Computed values

Crystal; Case; Theory; Remark; Change in the ferromagnetic slab's spin moment on coating [μB per molecule]
bare Ni(111); ordered monolayer of the sulfonic acid C6H6O3S (R-SO3H → RSO3* + ½ H2, R = phenyl), 4.81 molecules per nm², 2 per cell; BEEF-vdW on rev-vdW-DF2 geometries; "not checked against measurements; uncertain by about 0.2 μB"; 0.2